Relaxed structures from a DFT study of interstitial Pt in Al7BN8 (Cm)

They can include metastable forms and reference structures, such as a clean host or a free molecule. Learned potentials proposed many of the starting structures, and made any amorphous part.

A periodic cell (Al105B15N120Pt), relaxed in r2SCAN:
241
Lattice="9.7746 -9.1373 5.2844 -9.7746 -9.1373 -5.2844 4.8652 -9.1373 -10.5552" pbc="T T T"
Al 0.051 -22.858 -13.121
Al 0.051 -19.782 -13.12
N -1.857 -19.672 -13.081
N -1.845 -16.868 -13.076
Al 0.063 -16.763 -13.144
Al -4.828 -16.728 -13.129
Al 0.073 -13.695 -13.142
N 0.803 -21.32 -12.285
N 0.645 -18.268 -12.266
B -2.424 -18.241 -12.256
N -4.226 -15.217 -12.271
Al -2.388 -15.222 -12.262
N 0.807 -15.235 -12.307
N 2.98 -15.293 -10.821
N 2.97 -21.32 -10.67
N -1.896 -18.269 -10.662
N -1.899 -12.182 -10.676
Al -4.888 -15.219 -10.555
Al -0.005 -12.183 -10.561
N 3.181 -12.182 -10.591
N 3.128 -24.357 -10.533
Al 0.119 -21.32 -10.526
Al 4.868 -21.32 -10.53
Al -0.001 -18.271 -10.544
N 3.128 -18.283 -10.533
N -1.763 -15.231 -10.533
Al 0.104 -15.242 -10.547
Al 2.47 -13.799 -9.825
Al 2.47 -10.565 -9.824
N 5.595 -13.729 -9.705
N 5.595 -10.637 -9.705
N 5.477 -25.926 -9.623
Al 2.488 -22.87 -9.636
N 5.493 -22.821 -9.624
N 0.61 -19.772 -9.633
Al 2.488 -19.77 -9.637
N 5.493 -19.819 -9.624
N 0.623 -16.767 -9.632
Al 2.506 -16.785 -9.645
N -4.281 -16.726 -9.637
Al -2.399 -16.718 -9.641
N 5.478 -16.714 -9.623
N -4.26 -13.727 -9.636
Al -2.384 -13.733 -9.643
N 0.599 -13.69 -9.639
N 0.599 -10.675 -9.64
N 3.269 -14.24 -8.185
N 3.269 -10.124 -8.185
Pt 3.049 -12.182 -8.057
Al 0.062 -19.813 -7.859
Al 9.847 -19.808 -7.857
Al 0.072 -16.747 -7.858
Al 9.839 -16.74 -7.86
Al 5.088 -13.792 -7.928
Al -4.803 -13.692 -7.863
Al -4.802 -10.673 -7.863
Al 5.088 -10.573 -7.928
N 3.039 -22.936 -7.798
Al 4.954 -22.846 -7.845
N 7.931 -22.714 -7.79
N 7.931 -19.926 -7.79
Al 4.954 -19.795 -7.846
N 3.039 -19.704 -7.798
N 3.03 -17.013 -7.78
Al 4.947 -16.775 -7.845
N -1.844 -16.619 -7.8
N 7.931 -16.635 -7.791
N -1.831 -13.823 -7.795
N 7.917 -13.831 -7.797
Al 0.077 -13.733 -7.842
N -6.713 -10.783 -7.811
Al 0.077 -10.632 -7.842
N -1.831 -10.542 -7.795
N 3.03 -7.351 -7.78
N 0.653 -21.32 -6.996
Al 2.494 -21.32 -6.974
N 5.718 -21.32 -7.006
B 7.345 -21.32 -6.99
N 10.444 -21.32 -6.989
N 0.813 -18.287 -7.021
B 2.469 -18.309 -7.024
N 5.549 -18.286 -6.987
Al 7.386 -18.281 -6.977
N 10.582 -18.268 -7.023
Al 2.509 -15.384 -6.998
N 5.762 -15.271 -6.987
B 7.351 -15.263 -6.972
N -4.052 -15.224 -7.019
B -2.427 -15.224 -6.996
N 0.671 -15.233 -6.978
N 10.419 -15.234 -6.981
B -7.286 -12.182 -7.023
N -4.207 -12.182 -7.003
Al -2.375 -12.182 -6.969
N 5.542 -12.183 -6.99
Al 7.388 -12.183 -6.974
N -4.052 -9.141 -7.019
B -2.427 -9.14 -6.996
N 0.671 -9.133 -6.979
N 5.762 -9.095 -6.987
Al 2.509 -8.98 -6.998
N 0.656 -12.182 -6.78
B 2.105 -12.182 -6.4
N 12.755 -18.209 -5.536
N 2.99 -18.287 -5.388
N -1.909 -15.22 -5.403
N 7.878 -15.233 -5.378
N -6.731 -12.183 -5.433
N -1.909 -9.144 -5.403
N 2.99 -6.077 -5.388
N 3.146 -21.319 -5.252
Al 5.022 -21.32 -5.252
Al 0.138 -18.28 -5.265
Al 4.887 -18.283 -5.271
Al 9.879 -18.26 -5.263
Al -0.013 -15.238 -5.267
N 3.121 -15.218 -5.255
Al 5.01 -15.228 -5.255
Al 9.773 -15.232 -5.26
Al -4.853 -12.183 -5.286
Al 4.852 -12.182 -5.278
Al -9.757 -9.148 -5.297
N -6.611 -9.119 -5.273
Al -4.747 -9.126 -5.265
Al -0.013 -9.127 -5.267
N 3.121 -9.145 -5.255
Al 5.01 -9.136 -5.255
Al 0.138 -6.085 -5.265
N 8.012 -18.272 -5.249
N -1.848 -12.182 -5.2
N 8.017 -12.183 -5.247
Al -0.029 -12.183 -5.062
N 2.868 -12.182 -5.136
N 0.625 -19.824 -4.369
Al 2.505 -19.832 -4.365
N 5.515 -19.775 -4.352
Al 7.391 -19.769 -4.358
Al -2.385 -16.782 -4.387
N 5.494 -16.776 -4.353
Al 7.376 -16.784 -4.357
N 0.625 -16.73 -4.362
Al 2.506 -16.739 -4.361
Al 12.28 -16.718 -4.361
N 5.474 -13.675 -4.356
Al 7.369 -13.673 -4.366
N 5.475 -10.69 -4.356
Al 7.369 -10.692 -4.366
Al -7.198 -10.635 -4.403
Al -7.274 -7.657 -4.359
N -4.26 -7.586 -4.365
Al -2.385 -7.582 -4.387
N 0.625 -7.635 -4.362
Al 2.506 -7.625 -4.361
N 0.625 -4.541 -4.369
Al 2.505 -4.532 -4.364
N 10.398 -16.736 -4.348
N 0.565 -13.756 -4.294
N -4.292 -13.693 -4.348
Al -2.426 -13.696 -4.335
N 10.384 -13.731 -4.349
N -4.292 -10.673 -4.348
Al -2.426 -10.669 -4.334
N 0.565 -10.609 -4.294
Al 2.441 -13.815 -4.245
Al 2.441 -10.549 -4.245
N -1.837 -16.847 -2.566
Al 0.081 -16.763 -2.585
Al 9.846 -16.756 -2.573
Al 4.963 -16.744 -2.574
Al 4.96 -13.721 -2.567
Al 9.836 -13.69 -2.575
Al 4.96 -10.643 -2.567
Al 0.081 -7.602 -2.585
Al 4.963 -7.62 -2.573
N -1.837 -7.518 -2.565
N -1.827 -4.696 -2.562
Al 0.09 -4.579 -2.595
N 7.93 -16.883 -2.516
N 3.048 -16.625 -2.516
N 3.039 -13.852 -2.46
Al 0.048 -13.711 -2.517
N -1.858 -13.579 -2.501
N 7.915 -13.579 -2.525
N -1.859 -10.786 -2.5
N 7.915 -10.786 -2.524
Al 0.048 -10.654 -2.516
N 3.039 -10.512 -2.46
N 3.049 -7.739 -2.515
N 3.061 -4.445 -2.526
B -2.406 -6.137 -1.76
Al -2.351 -3.045 -1.758
N 0.862 -3.045 -1.77
N 0.675 -18.272 -1.733
Al 2.512 -18.277 -1.706
Al -2.383 -15.233 -1.699
N 0.827 -15.241 -1.712
B 2.462 -15.236 -1.682
N 5.55 -15.233 -1.71
Al 7.392 -15.23 -1.706
N 10.588 -15.216 -1.736
B 12.244 -15.193 -1.74
B -2.436 -12.183 -1.702
N 0.657 -12.183 -1.695
Al 2.499 -12.182 -1.674
N 5.701 -12.182 -1.734
B 7.338 -12.182 -1.722
Al -2.383 -9.132 -1.699
N 0.827 -9.124 -1.711
B 2.462 -9.129 -1.682
N 5.55 -9.132 -1.71
Al 7.392 -9.135 -1.706
N 0.675 -6.093 -1.733
Al 2.512 -6.088 -1.706
N 2.986 -15.238 -0.099
N 7.87 -12.182 -0.134
N 2.986 -9.127 -0.099
Al 0.136 -15.236 0.04
Al 4.887 -15.23 0.007
N 8.034 -15.232 0.014
N 3.143 -12.183 0.043
Al 5.02 -12.183 0.028
Al 9.772 -12.182 0.003
Al 0.136 -9.13 0.04
Al 4.887 -9.135 0.007
N 8.034 -9.133 0.014
Al 0.018 -6.08 -0.013
N 3.164 -6.109 0.012
Al 5.028 -6.102 0.02
Al 0.211 -3.046 -0.009
Al 2.508 -13.677 0.928
N 5.51 -13.731 0.917
Al 7.393 -13.739 0.896
Al 2.508 -10.688 0.928
N 5.51 -10.634 0.917
Al 7.393 -10.626 0.896
Al 2.501 -7.571 0.925
N 5.515 -7.642 0.919
Al 2.576 -4.593 0.882
Al 9.865 -10.649 2.69
N 7.947 -10.531 2.722
B 7.369 -9.09 3.524

A periodic cell (Al105B15N120Pt, charge -2), relaxed in r2SCAN with forces of up to 0.13 eV/Å left:
241
Lattice="9.7746 -9.1373 5.2844 -9.7746 -9.1373 -5.2844 4.8652 -9.1373 -10.5552" pbc="T T T"
Al -0.07 -13.759 -13.218
Al 0.062 -22.864 -13.142
N -1.872 -19.919 -13.053
Al 0.046 -19.79 -13.136
Al -4.686 -16.765 -13.145
Pt -1.938 -17.141 -12.944
N 0.813 -21.328 -12.296
N 0.658 -18.254 -12.305
N -4.224 -15.173 -12.291
N 0.936 -15.155 -12.27
Al -2.367 -14.918 -12.338
B -2.592 -18.719 -12.062
N 2.985 -21.33 -10.692
N 3.012 -15.222 -10.664
N 3.128 -24.362 -10.556
Al -0.041 -18.296 -10.591
N 3.131 -18.279 -10.553
Al -4.881 -15.225 -10.586
N -1.759 -15.187 -10.563
Al 0.119 -15.221 -10.578
Al -0.037 -12.18 -10.593
N 3.128 -12.185 -10.559
N -1.934 -12.113 -10.609
Al 0.106 -21.339 -10.542
N -1.947 -18.433 -10.51
N 5.485 -25.896 -9.7
Al 2.494 -22.88 -9.658
N 0.607 -19.789 -9.66
Al 2.484 -19.775 -9.675
N 0.584 -16.785 -9.677
Al 2.473 -16.786 -9.681
N -4.289 -16.741 -9.67
Al -2.406 -16.734 -9.708
N 0.601 -13.676 -9.658
Al 2.479 -13.671 -9.667
N 0.605 -10.685 -9.662
Al 2.476 -10.697 -9.677
N 5.522 -22.832 -9.646
N 5.487 -19.826 -9.643
N 5.498 -16.736 -9.646
N -4.285 -13.722 -9.649
Al -2.401 -13.705 -9.649
N 5.498 -13.729 -9.643
N 5.481 -10.634 -9.633
Al 4.963 -22.811 -7.877
Al 0.068 -19.829 -7.88
Al 4.924 -19.751 -7.869
Al 9.82 -19.815 -7.861
Al 4.932 -16.763 -7.876
Al 0.047 -16.748 -7.898
Al 9.837 -16.748 -7.862
Al -4.814 -13.692 -7.872
Al 0.056 -13.72 -7.888
Al 4.929 -13.734 -7.873
Al 4.892 -10.764 -7.867
Al -4.821 -10.662 -7.862
Al 0.077 -10.646 -7.884
N 3.044 -22.964 -7.818
N 7.905 -19.795 -7.795
N 3.012 -19.665 -7.828
N 3.014 -16.884 -7.837
N -1.868 -16.628 -7.832
N 7.919 -16.616 -7.805
N 7.919 -13.909 -7.799
N -1.861 -13.831 -7.805
N 3.015 -13.595 -7.828
N -6.736 -10.798 -7.826
N 2.996 -10.821 -7.829
N -1.841 -10.525 -7.799
N 3.099 -7.5 -7.805
N 7.825 -22.351 -7.693
N 0.665 -21.333 -7.009
Al 2.507 -21.324 -6.998
N 10.399 -21.345 -7.025
N 5.636 -21.237 -7
B 7.299 -21.167 -6.993
N 0.798 -18.283 -7.048
B 2.435 -18.289 -7.034
N 10.587 -18.277 -7.019
N 5.522 -18.249 -6.995
Al 7.364 -18.219 -6.969
N 5.696 -15.25 -7.025
B 7.347 -15.257 -7.023
N -4.072 -15.232 -7.035
B -2.442 -15.233 -7.023
N 0.636 -15.239 -7.029
Al 2.475 -15.241 -7.025
N 10.427 -15.238 -6.998
N 5.513 -12.254 -6.985
B -7.313 -12.173 -7.01
N -4.231 -12.18 -7.006
Al -2.39 -12.175 -6.997
N 0.798 -12.189 -7.038
B 2.428 -12.184 -7.027
N -4.049 -9.144 -7.032
B -2.415 -9.146 -7.005
N 0.686 -9.142 -7.017
Al 2.533 -9.143 -6.996
Al 7.351 -12.335 -6.947
N 5.565 -9.317 -6.934
N 2.964 -18.287 -5.446
N 12.752 -18.28 -5.411
N 7.871 -15.252 -5.398
N -1.924 -15.235 -5.418
N -6.792 -12.17 -5.413
N 2.959 -12.187 -5.439
N -1.85 -9.168 -5.428
N 2.993 -6.097 -5.407
N 3.128 -21.319 -5.265
Al 5.003 -21.297 -5.254
Al 0.112 -18.287 -5.289
Al 4.866 -18.265 -5.281
Al 9.895 -18.271 -5.261
Al -0.026 -15.238 -5.313
N 3.12 -15.237 -5.307
Al 5 -15.243 -5.268
Al 9.772 -15.243 -5.276
Al -4.897 -12.173 -5.29
N -1.766 -12.186 -5.269
Al 0.107 -12.184 -5.285
Al 4.855 -12.222 -5.272
Al 0.034 -9.154 -5.299
N -6.617 -9.117 -5.315
Al -4.734 -9.123 -5.272
Al 0.169 -6.088 -5.275
N 8.015 -18.252 -5.246
N 8.001 -12.249 -5.225
N 3.093 -9.156 -5.238
Al 4.954 -9.191 -5.203
N -4.109 -7.613 -4.464
N 0.611 -19.822 -4.375
Al 2.49 -19.83 -4.384
Al -2.399 -16.793 -4.386
N 5.497 -16.776 -4.359
N 0.595 -16.737 -4.407
Al 2.477 -16.737 -4.43
N 10.408 -16.732 -4.356
Al 12.301 -16.721 -4.361
N -4.285 -13.681 -4.374
Al -2.403 -13.676 -4.386
N 0.589 -13.735 -4.408
Al 2.469 -13.737 -4.436
N 5.494 -13.712 -4.354
N 10.386 -13.743 -4.359
N -4.277 -10.685 -4.365
Al -2.39 -10.688 -4.377
N 0.61 -10.656 -4.365
Al 2.483 -10.654 -4.361
Al -7.27 -10.594 -4.351
Al -2.287 -7.598 -4.422
N 0.625 -7.645 -4.37
Al 2.501 -7.647 -4.37
N 0.645 -4.543 -4.367
Al 2.517 -4.539 -4.376
N 5.481 -19.75 -4.35
Al 7.367 -19.729 -4.339
Al 7.374 -16.778 -4.349
Al 7.371 -13.73 -4.337
Al 7.34 -10.804 -4.272
N 5.456 -10.743 -4.321
N -6.137 -6.139 -3.43
Al -4.57 -7.457 -2.698
Al 0.062 -16.773 -2.624
Al 9.856 -16.766 -2.582
N 3.03 -16.671 -2.637
Al 4.946 -16.733 -2.574
N 3.021 -13.796 -2.641
Al 0.051 -13.688 -2.628
Al 4.942 -13.742 -2.57
Al 9.85 -13.714 -2.579
Al 0.076 -10.684 -2.587
Al 4.935 -10.677 -2.552
Al 0.089 -7.61 -2.589
Al 4.967 -7.631 -2.598
Al 0.107 -4.58 -2.59
N -1.852 -16.887 -2.547
N 7.937 -16.875 -2.513
N -1.859 -13.581 -2.548
N 7.932 -13.607 -2.506
N -1.837 -10.796 -2.536
N 7.926 -10.834 -2.474
N 3.026 -10.549 -2.511
N 3.052 -7.744 -2.53
N -1.811 -7.506 -2.546
N -1.786 -4.685 -2.525
N 3.05 -4.45 -2.527
B 2.429 -15.184 -1.862
Al 2.504 -18.275 -1.753
N 0.764 -15.223 -1.834
N 0.66 -18.278 -1.744
Al -2.371 -15.236 -1.722
N 5.523 -15.235 -1.681
Al 7.36 -15.237 -1.676
N 10.627 -15.241 -1.747
B 12.259 -15.241 -1.733
B -2.427 -12.192 -1.731
N 0.658 -12.199 -1.733
Al 2.501 -12.219 -1.699
N 5.712 -12.198 -1.733
B 7.351 -12.199 -1.691
B 2.459 -9.158 -1.721
Al -2.368 -9.142 -1.727
N 0.831 -9.147 -1.749
N 5.542 -9.146 -1.73
Al 7.383 -9.149 -1.723
N 0.682 -6.098 -1.724
Al 2.518 -6.098 -1.714
B -2.381 -6.021 -1.702
Al -2.405 -3.061 -1.73
N 0.837 -3.042 -1.748
N 2.917 -15.176 -0.462
N 7.896 -12.187 -0.113
N 2.984 -9.148 -0.133
Al 0.013 -18.272 -0.018
Al 0.148 -15.207 -0.031
N 8.086 -15.215 0.012
Al 0.031 -12.203 -0.003
N 3.146 -12.217 0.028
Al 5.023 -12.19 0.021
Al 9.783 -12.191 -0.006
Al 0.143 -9.146 0.008
Al 4.881 -9.143 -0.01
N 8.012 -9.143 0.006
Al 0.027 -6.094 -0.005
N 3.141 -6.095 0.016
Al 5.015 -6.094 0.009
Al 0.142 -3.044 0.006
Al 4.791 -15.222 0.109
Al 2.523 -16.608 0.677
N 5.571 -13.687 0.893
Al 7.407 -13.743 0.915
Al 2.508 -10.717 0.919
N 5.502 -10.626 0.911
Al 7.381 -10.638 0.904
Al 2.51 -7.594 0.905
N 5.494 -7.642 0.909
Al 2.511 -4.596 0.907
Al 2.588 -13.783 0.971
Al 9.843 -10.654 2.689
N 7.929 -10.541 2.746
B 7.346 -9.144 3.549

A periodic cell (Al105B15N120Pt, charge -1, atomic moments summing to 0.5 μB), relaxed in r2SCAN with forces of up to 0.11 eV/Å left:
241
Lattice="9.7746 -9.1373 5.2844 -9.7746 -9.1373 -5.2844 4.8652 -9.1373 -10.5552" pbc="T T T"
Al 0.054 -22.859 -13.124
Al 0.057 -19.783 -13.123
N -1.847 -19.676 -13.084
N -1.84 -16.871 -13.079
Al -4.856 -16.753 -13.124
Al 0.064 -16.762 -13.145
Al 0.065 -13.696 -13.146
N 0.806 -21.322 -12.287
N 0.648 -18.268 -12.267
B -2.422 -18.245 -12.257
N -4.233 -15.231 -12.278
Al -2.395 -15.229 -12.267
N 0.807 -15.233 -12.311
N 2.977 -15.279 -10.81
N 2.969 -21.323 -10.67
N -1.887 -18.269 -10.663
N -1.902 -12.183 -10.681
Al -4.891 -15.224 -10.559
Al -0.004 -12.18 -10.562
N 3.179 -12.184 -10.631
N 3.122 -24.372 -10.526
Al 0.124 -21.32 -10.528
Al 4.867 -21.325 -10.534
Al 0.003 -18.269 -10.546
N 3.125 -18.278 -10.532
N -1.758 -15.23 -10.541
Al 0.111 -15.234 -10.548
Al 2.478 -13.768 -9.803
Al 2.469 -10.578 -9.838
N 5.589 -13.729 -9.7
N 5.613 -10.646 -9.714
N 5.468 -25.934 -9.619
Al 2.488 -22.878 -9.636
N 5.487 -22.826 -9.627
N 0.613 -19.771 -9.635
Al 2.49 -19.77 -9.639
N 5.486 -19.821 -9.628
N 0.624 -16.765 -9.636
Al 2.505 -16.776 -9.645
N -4.267 -16.721 -9.638
Al -2.391 -16.717 -9.645
N 5.474 -16.713 -9.626
N -4.261 -13.728 -9.643
Al -2.382 -13.736 -9.646
N 0.6 -13.685 -9.642
N 0.592 -10.67 -9.648
N 3.314 -10.039 -8.258
N 3.245 -14.187 -8.147
Pt 3.066 -12.11 -8.052
Al 0.062 -19.811 -7.861
Al 9.839 -19.807 -7.864
Al 0.072 -16.743 -7.861
Al 9.835 -16.739 -7.866
Al 5.065 -13.768 -7.92
Al -4.8 -13.691 -7.868
Al -4.8 -10.673 -7.866
Al 5.089 -10.581 -7.938
N 3.039 -22.936 -7.802
Al 4.949 -22.855 -7.848
N 7.923 -22.717 -7.796
N 7.923 -19.926 -7.797
Al 4.951 -19.795 -7.849
N 3.038 -19.7 -7.801
N 3.027 -16.999 -7.781
Al 4.943 -16.766 -7.846
N -1.843 -16.622 -7.806
N 7.927 -16.631 -7.798
N -1.836 -13.833 -7.801
N 7.923 -13.829 -7.798
Al 0.088 -13.721 -7.832
N -6.713 -10.783 -7.812
Al 0.076 -10.638 -7.836
N -1.845 -10.53 -7.803
N 3.008 -7.366 -7.754
N 0.653 -21.318 -6.999
Al 2.495 -21.321 -6.979
N 5.713 -21.324 -7.01
B 7.34 -21.323 -6.992
N 10.434 -21.32 -6.999
N 0.813 -18.285 -7.024
B 2.466 -18.302 -7.025
N 5.545 -18.282 -6.993
Al 7.383 -18.277 -6.984
N 10.573 -18.268 -7.035
Al 2.503 -15.362 -6.991
N 5.759 -15.261 -6.993
B 7.348 -15.253 -6.976
N -4.056 -15.224 -7.022
B -2.427 -15.219 -7.005
N 0.666 -15.24 -6.981
N 10.42 -15.235 -6.985
B -7.285 -12.184 -7.024
N -4.202 -12.183 -7.007
Al -2.363 -12.182 -6.974
N 5.555 -12.181 -6.973
Al 7.392 -12.182 -6.97
N -4.058 -9.137 -7.023
B -2.432 -9.143 -7.007
N 0.645 -9.117 -6.987
Al 2.49 -9.062 -6.972
N 5.774 -9.104 -6.987
N 0.618 -12.181 -6.825
B 2.099 -11.846 -6.356
N 12.744 -18.215 -5.561
N 2.987 -18.288 -5.392
N -1.91 -15.222 -5.408
N 7.881 -15.231 -5.384
N -6.723 -12.188 -5.436
N -1.915 -9.142 -5.406
N 2.986 -6.07 -5.383
N 3.142 -21.318 -5.255
Al 5.019 -21.32 -5.254
Al 0.134 -18.279 -5.269
Al 4.884 -18.279 -5.276
N 8.009 -18.268 -5.257
Al 9.879 -18.26 -5.268
Al -0.013 -15.235 -5.272
N 3.123 -15.233 -5.253
Al 5.007 -15.224 -5.258
Al 9.776 -15.234 -5.263
Al -4.845 -12.185 -5.289
Al 4.841 -12.182 -5.264
N -6.606 -9.12 -5.272
Al -4.743 -9.126 -5.267
Al -0.017 -9.132 -5.275
Al 5.02 -9.134 -5.254
Al 0.135 -6.086 -5.268
N -1.85 -12.185 -5.2
N 8.028 -12.182 -5.245
N 3.148 -9.113 -5.237
Al -0.017 -12.186 -5.103
N 2.916 -12.206 -5.086
N 0.623 -19.824 -4.372
Al 2.504 -19.831 -4.366
N 5.511 -19.774 -4.359
Al 7.39 -19.764 -4.363
Al -2.387 -16.781 -4.395
N 5.494 -16.775 -4.358
Al 7.375 -16.78 -4.363
N 0.62 -16.733 -4.362
Al 2.501 -16.74 -4.362
N 10.395 -16.735 -4.353
N 5.488 -13.68 -4.353
Al 7.372 -13.672 -4.369
N 10.385 -13.731 -4.351
N 5.493 -10.685 -4.355
Al 7.375 -10.691 -4.368
Al -7.189 -10.64 -4.407
Al -7.283 -7.664 -4.357
N -4.259 -7.585 -4.365
Al -2.385 -7.583 -4.39
N 0.62 -7.635 -4.363
Al 2.504 -7.62 -4.361
N 0.621 -4.539 -4.371
Al 2.502 -4.53 -4.366
Al 12.28 -16.743 -4.341
N 0.562 -13.755 -4.302
Al 2.445 -13.808 -4.269
N -4.288 -13.695 -4.349
Al -2.42 -13.696 -4.337
N -4.287 -10.674 -4.35
Al -2.417 -10.671 -4.338
N 0.549 -10.612 -4.297
Al 2.441 -10.562 -4.306
N -1.841 -16.845 -2.576
Al 0.077 -16.766 -2.584
Al 9.844 -16.751 -2.578
Al 4.959 -16.743 -2.579
Al 4.951 -13.724 -2.574
Al 9.835 -13.688 -2.576
Al 4.946 -10.638 -2.579
Al 0.08 -7.602 -2.587
Al 4.961 -7.619 -2.58
N -1.838 -7.515 -2.564
N -1.832 -4.701 -2.574
Al 0.086 -4.577 -2.596
N 7.924 -16.875 -2.525
N 3.045 -16.631 -2.517
N 3.029 -13.866 -2.461
Al 0.051 -13.711 -2.527
N -1.858 -13.583 -2.498
N 7.915 -13.576 -2.526
N -1.859 -10.788 -2.497
N 7.918 -10.786 -2.526
Al 0.051 -10.658 -2.525
N 3.025 -10.499 -2.474
N 3.046 -7.731 -2.515
N 3.061 -4.443 -2.529
B -2.409 -6.13 -1.759
Al -2.361 -3.047 -1.778
N 0.863 -3.047 -1.771
N 0.67 -18.276 -1.728
Al 2.509 -18.278 -1.704
Al -2.382 -15.238 -1.696
N 0.821 -15.243 -1.712
B 2.459 -15.233 -1.687
N 5.545 -15.232 -1.711
Al 7.387 -15.229 -1.712
N 10.58 -15.21 -1.737
B 12.237 -15.211 -1.737
B -2.434 -12.185 -1.704
N 0.654 -12.185 -1.698
Al 2.496 -12.179 -1.693
N 5.695 -12.18 -1.741
B 7.335 -12.182 -1.729
Al -2.38 -9.132 -1.701
N 0.822 -9.123 -1.714
B 2.46 -9.136 -1.696
N 5.546 -9.131 -1.714
Al 7.388 -9.135 -1.715
N 0.672 -6.09 -1.733
Al 2.511 -6.085 -1.707
N 2.98 -15.244 -0.096
N 7.865 -12.183 -0.14
N 2.98 -9.128 -0.099
Al 0.13 -15.245 0.04
Al 4.88 -15.233 0.005
N 8.03 -15.232 0.009
N 3.135 -12.184 0.033
Al 5.012 -12.184 0.018
Al 9.769 -12.182 -0.001
Al 0.134 -9.129 0.036
Al 4.88 -9.134 0.001
N 8.029 -9.133 0.005
Al 0.014 -6.076 -0.012
N 3.161 -6.106 0.012
Al 5.026 -6.101 0.016
Al 0.201 -3.047 -0.008
Al 0.004 -0.024 -0.001
Al 2.502 -13.68 0.921
N 5.503 -13.731 0.912
Al 7.386 -13.741 0.888
Al 2.503 -10.689 0.92
N 5.503 -10.635 0.909
Al 7.386 -10.626 0.885
Al 2.497 -7.57 0.921
N 5.511 -7.643 0.913
Al 2.57 -4.592 0.884
Al 9.86 -10.65 2.689
N 7.941 -10.534 2.704
B 7.364 -9.09 3.514
